Simulation summary

r2SCAN meta-GGA run on α-Al2O3, carbon–gallium complex (C_O–Ga_Al), charge -2, C1 symmetry, atom: the defect's C, with 1 Ga and 4 Al as neighbours (remark: the structure may be metastable in r2SCAN) finished: on-site force constant along the stiffest axis (all other atoms fixed) = 39.5 eV/Å², self-force constant along the middle principal axis with the rest of the lattice frozen = 31.0 eV/Å², on-site force constant along the softest direction (all other atoms fixed) = 23.5 eV/Å²
r2SCAN meta-GGA run on diamond cubic Si in Fd-3m, interstitial N next to interstitial O, charge +1, Cs symmetry, atom: the defect's N, with 3 Si as neighbours finished: on-site force constant along the stiffest axis (all other atoms fixed) = 44.3 eV/Å², self-force constant along the middle principal axis with the rest of the lattice frozen = 25.8 eV/Å², on-site force constant along the softest direction (all other atoms fixed) = 4.58 eV/Å²
r2SCAN meta-GGA run on beta-Ga2O3, carbon–zirconium complex (C_O–Zr_Ga), charge -1, at a 6-fold site of Ga and a 4-fold site of O, C1 symmetry, atom: the defect's C, with 3 Ga and 1 Zr as neighbours finished: on-site force constant along the stiffest axis (all other atoms fixed) = 34.8 eV/Å², self-force constant along the middle principal axis with the rest of the lattice frozen = 21.5 eV/Å², on-site force constant along the softest direction (all other atoms fixed) = 16.4 eV/Å²
r2SCAN meta-GGA run on baddeleyite-type HfO2, carbon–carbon complex (C_O–C_O), charge +2, at a 3-fold site of O, C1 symmetry, atom: one of the defect's two C, with 1 C and 3 Hf as neighbours finished: on-site force constant along the stiffest axis (all other atoms fixed) = 82.6 eV/Å², self-force constant along the middle principal axis with the rest of the lattice frozen = 10.5 eV/Å², on-site force constant along the softest direction (all other atoms fixed) = 5.41 eV/Å²
r2SCAN meta-GGA run on alpha-GaN, nitrogen self-interstitial (N_i), charge -1, Cs symmetry, atom: the defect's N, with 1 N and 3 Ga as neighbours finished: on-site force constant along the stiffest axis (all other atoms fixed) = 34.1 eV/Å², self-force constant along the middle principal axis with the rest of the lattice frozen = 31.5 eV/Å², on-site force constant along the softest direction (all other atoms fixed) = 8.32 eV/Å²
r2SCAN meta-GGA run on ordered Hf0.5Zr0.5O2 in Pc, aluminum–hydrogen complex (Al_Zr–H_i), polar orthorhombic phase, Hf and Zr in alternate (001) planes, charge -2, C1 symmetry, atom: the defect's H, with 1 Hf, 5 O and 2 Zr as neighbours finished: on-site force constant along the stiffest axis (all other atoms fixed) = 8.47 eV/Å², self-force constant along the middle principal axis with the rest of the lattice frozen = 4.70 eV/Å², on-site force constant along the softest direction (all other atoms fixed) = 4.32 eV/Å², ΔZPE (H − D, harmonic approximation) = 67 meV
r2SCAN meta-GGA run on diamond (C), hydrogen–hydrogen complex (H_i–H_i), charge 0, C3v symmetry, atom: the defect's H with the longer distance to its nearest C, with 2 C as neighbours finished: on-site force constant along the stiffest axis (all other atoms fixed) = 50.6 eV/Å², self-force constant along the middle principal axis with the rest of the lattice frozen = 3.97 eV/Å², on-site force constant along the softest direction (all other atoms fixed) = 3.92 eV/Å², ΔZPE (H − D, harmonic approximation) = 102 meV
r2SCAN meta-GGA run on 4H-SiC, carbon–oxygen complex (C_Si–O_C), 4H polytype, charge +2, Cs symmetry, atom: the defect's O, with 3 Si as neighbours finished: on-site force constant along the stiffest axis (all other atoms fixed) = 15.9 eV/Å², self-force constant along the middle principal axis with the rest of the lattice frozen = 15.0 eV/Å², on-site force constant along the softest direction (all other atoms fixed) = 9.75 eV/Å²